[HSE06 with spin-orbit coupling where it matters, averaged at 300 K, over all directions] Rb3BP2 (space group C2/c): avg. m_h* at the HSE06 level = 2.66 m_e
[HSE06 with spin-orbit coupling where it matters, averaged at 300 K, over all directions] CaCdO2 (space group R-3m): avg. m_h* at the HSE06 level = 1.00 m_e
[HSE06 with spin-orbit coupling where it matters, averaged at 300 K, over all directions] SnP2S6 (space group R3): avg. m_h* at the HSE06 level = 1.15 m_e
[HSE06 with spin-orbit coupling where it matters, averaged at 300 K, over all directions] Li2SnGeS4 (space group I-42m), carriers: holes: avg. m_h* at the HSE06 level = 0.71 m_e
[HSE06 with spin-orbit coupling where it matters, averaged at 300 K, over all directions] wurtzite-derived Zn3WN4: avg. m_h* at the HSE06 level = 1.34 m_e
[HSE06 with spin-orbit coupling where it matters, averaged at 300 K, over all directions] cobalt antimony sulfide (CoSbS) (space group P213): avg. m_h* at the HSE06 level = 0.414 m_e
[HSE06 with spin-orbit coupling where it matters, averaged at 300 K, over all directions] Zn3MoN4 (space group Pmn21): avg. m_h* at the HSE06 level = 1.43 m_e
[HSE06 with spin-orbit coupling where it matters, averaged at 300 K, over all directions] BaYCuTe3 (space group Cmcm): avg. m_h* at the HSE06 level = 0.38 m_e
[HSE06 with spin-orbit coupling where it matters, averaged at 300 K, over all directions] AuSiP (space group R3m): avg. m_h* at the HSE06 level = 0.69 m_e
[HSE06 with spin-orbit coupling where it matters, averaged at 300 K, over all directions] GaGeSe (space group R-3m): avg. m_h* at the HSE06 level = 0.32 m_e
[HSE06 with spin-orbit coupling where it matters, averaged at 300 K] Nb2SbS10 (space group P21212): avg. m_h* at the HSE06 level = 4.00 m_e
[HSE06 with spin-orbit coupling where it matters, averaged at 300 K, over all directions] In2TeS4 (space group C2/m), carriers: both: avg. m_h* at the HSE06 level = 1.42 m_e
[HSE06 with spin-orbit coupling where it matters, averaged at 300 K, over all directions] thortveitite (scandium disilicate): avg. m_h* at the HSE06 level = 3.48 m_e
[HSE06 with spin-orbit coupling where it matters, averaged at 300 K, over all directions] HgAl2S4 (space group I-4): avg. m_h* at the HSE06 level = 2.16 m_e
[HSE06 with spin-orbit coupling where it matters, averaged at 300 K, over all directions] AgCd2GaO4 (space group I-42m): avg. m_h* at the HSE06 level = 2.99 m_e
[HSE06 with spin-orbit coupling where it matters, averaged at 300 K, over all directions] RbLiZn3O4 (space group Cm), carriers: holes: avg. m_h* at the HSE06 level = 2.01 m_e
[HSE06 with spin-orbit coupling where it matters, averaged at 300 K, over all directions] Ca2LaRuO6 (space group Pc) (remark: without spin-orbit coupling): avg. m_h* at the HSE06 level = 4.46 m_e
[HSE06 with spin-orbit coupling where it matters, averaged at 300 K, over all directions] Ag2HgSnSe2S2 (space group C2): avg. m_h* at the HSE06 level = 0.84 m_e
[HSE06 with spin-orbit coupling where it matters, averaged at 300 K, over all directions] 10H-zinc sulfide: avg. m_h* at the HSE06 level = 1.25 m_e [lab value: ZnS (phase not stated): hole mass = 0.58 m_e (300 K, zincblende and wurtzite not distinguished)]
[HSE06 with spin-orbit coupling where it matters, averaged at 300 K, over all directions] AgZnGaS3 (space group Cm): avg. m_h* at the HSE06 level = 0.99 m_e
[HSE06 with spin-orbit coupling where it matters, averaged at 300 K, over all directions] CuAu-ordered GaAlAs2 (space group P-4m2): avg. m_h* at the HSE06 level = 0.47 m_e
[HSE06 with spin-orbit coupling where it matters, averaged at 300 K] Sn3S4 (space group C2/m): avg. m_h* at the HSE06 level = 0.40 m_e